First-principles data

[r2SCAN+rVV10] NaOH·H2O (C2/m): density = 1.78 g/cm³, energy above competing phases = 15 meV/atom, cohesive energy = 3.59 eV/atom; vs measured: NaOH(H2O) (Pbca): density 1710 kg/m³
[r²SCAN] YScMnNiIr (I4/mmm, No. 139): density = 7.76 g/cm³, energy above competing phases = 148 meV/atom, cohesive energy = 5.11 eV/atom, states at Fermi level = 0.47 per eV per atom
[r2SCAN+rVV10] IrV2O7 (C2): density = 5.47 g/cm³, energy above competing phases = 233 meV/atom, cohesive energy = 5.56 eV/atom, states at Fermi level = 0.19 per eV per atom
[r²SCAN] Hf4Zr3N (P1): density = 10.28 g/cm³, energy above competing phases = 22 meV/atom, cohesive energy = 6.43 eV/atom, states at Fermi level = 0.59 per eV per atom
[r²SCAN] Tc-Au-Tl compound Tc5Au9Tl26 (P21/m, No. 11), non-spin-polarized: density = 12.15 g/cm³, cohesive energy = 2.89 eV/atom, states at Fermi level = 0.493 per eV per atom
[r2SCAN+rVV10] silicon nitride (I-42m, No. 121): density = 3.31 g/cm³, cohesive energy = 5.97 eV/atom; vs measured: Si3N4 (phase not stated): density 3.18 g/cm³ (whiskers); Si3N4 (α, P31c): cohesive energy 3993.2 kJ/mol
[r²SCAN] sodium manganese gallium telluride Na2Mn2GaTe5 (C2, No. 5): density = 4.45 g/cm³, energy above competing phases = 80 meV/atom, cohesive energy = 2.92 eV/atom, states at Fermi level = 0.10 per eV per atom
[r²SCAN] KBaLaScInN4 (P4/nmm, No. 129): density = 5.00 g/cm³, cohesive energy = 4.28 eV/atom, states at Fermi level = 0.48 per eV per atom
[r²SCAN] Sr3NiZn2Sb4 (Cm): density = 5.72 g/cm³, energy above competing phases = 117 meV/atom, cohesive energy = 3.03 eV/atom, states at Fermi level = 0.26 per eV per atom
[r²SCAN] yttrium magnesium oxide Y2MgO4 (P21/m, No. 11): density = 4.89 g/cm³, cohesive energy = 6.57 eV/atom
[r2SCAN+U+rVV10] Pb3TiO4 (P21/m), no spin: density = 9.02 g/cm³, states at Fermi level = 0.08 per eV per atom
[r²SCAN] strontium scandium oxide SrSc2O2 (P4/nmm, No. 129): density = 3.42 g/cm³, energy above competing phases = 67 meV/atom, cohesive energy = 5.61 eV/atom, states at Fermi level = 0.45 per eV per atom
[r²SCAN] gallium carbide Ga8C (C2, No. 5): density = 5.75 g/cm³, energy above competing phases = 33 meV/atom
[r2SCAN+U] calcium magnesium vanadium oxide CaMg7V6O14 (R-3, No. 148): density = 4.43 g/cm³, energy above competing phases = 24 meV/atom
[r²SCAN] gold indium gallium oxide AuInGa2O6 (C2/m, No. 12): density = 7.80 g/cm³, energy above competing phases = 63 meV/atom, cohesive energy = 4.35 eV/atom
[r2SCAN+rVV10] VSbF8 (P-1, No. 2): density = 4.06 g/cm³, energy above competing phases = 9 meV/atom, cohesive energy = 4.29 eV/atom
[r2SCAN+rVV10] Ti5As2 (P21/m): density = 5.75 g/cm³, energy above competing phases = 5 meV/atom, cohesive energy = 5.23 eV/atom, states at Fermi level = 0.67 per eV per atom
[r²SCAN] calcium niobium oxide Ca3NbO5 (P21/c, No. 14), non-spin-polarized: density = 4.15 g/cm³, cohesive energy = 6.09 eV/atom
[r²SCAN] CaHf(BO3)2 (R-3, No. 148): density = 4.97 g/cm³, energy above competing phases = -2 meV/atom, cohesive energy = 6.98 eV/atom
[r²SCAN] thallium calcium oxide Tl2CaO4 (Cmcm, No. 63): density = 8.78 g/cm³, energy above competing phases = -1 meV/atom, cohesive energy = 4.01 eV/atom
[r2SCAN+U] cobalt gallium fluoride Co2GaF7 (P21212, No. 18): density = 4.69 g/cm³, energy above competing phases = 14 meV/atom
[r²SCAN] K3SrNb2Mo2O12 (Fdd2, No. 43): density = 5.13 g/cm³, energy above competing phases = 8 meV/atom, cohesive energy = 5.75 eV/atom, states at Fermi level = 0.07 per eV per atom
[r²SCAN] calcium uranate (Pca21, No. 29): density = 6.60 g/cm³, cohesive energy = 6.58 eV/atom; vs measured: CaUO4 (R-3m): density 7.45 g/cm³
[r²SCAN] Mn2GeSi (P21): density = 6.92 g/cm³, energy above competing phases = 112 meV/atom, cohesive energy = 3.92 eV/atom, states at Fermi level = 0.35 per eV per atom
[r2SCAN+rVV10] Ca-Rh-Bi compound Ca3RhBi3 (Pnma, No. 62): density = 6.52 g/cm³, energy above competing phases = 89 meV/atom, cohesive energy = 3.63 eV/atom, states at Fermi level = 0.35 per eV per atom
[r2SCAN+rVV10] silver zinc oxide Ag2Zn2O5 (Pna21, No. 33): density = 6.86 g/cm³, energy above competing phases = 76 meV/atom, cohesive energy = 3.42 eV/atom
[r²SCAN] yttrium rhodium zinc silicide YRhZnSi (P4/nmm, No. 129): density = 6.05 g/cm³, energy above competing phases = 234 meV/atom, cohesive energy = 4.61 eV/atom, states at Fermi level = 0.38 per eV per atom
[r²SCAN] Hf3Cr3Si3H2 (Pmmn, No. 59): density = 8.83 g/cm³, energy above competing phases = 14 meV/atom, cohesive energy = 4.89 eV/atom, states at Fermi level = 0.33 per eV per atom
[r2SCAN+rVV10] AlSi2Bi (Pm): density = 5.39 g/cm³, energy above competing phases = 71 meV/atom, cohesive energy = 3.91 eV/atom, states at Fermi level = 0.23 per eV per atom
[r²SCAN] cesium silver fluoride CsAg2F6 (I422, No. 97): density = 4.78 g/cm³, energy above competing phases = 39 meV/atom, cohesive energy = 2.99 eV/atom, states at Fermi level = 0.19 per eV per atom
[r²SCAN] zirconium titanium osmium silicide Zr3TiOs3Si2 (P-62m, No. 189): density = 10.54 g/cm³, cohesive energy = 6.93 eV/atom, states at Fermi level = 0.711 per eV per atom
[r²SCAN] lithium tantalum niobium nitride LiTaNb2N4 (Pmma, No. 51): density = 8.83 g/cm³, energy above competing phases = 6 meV/atom, cohesive energy = 6.57 eV/atom, states at Fermi level = 0.05 per eV per atom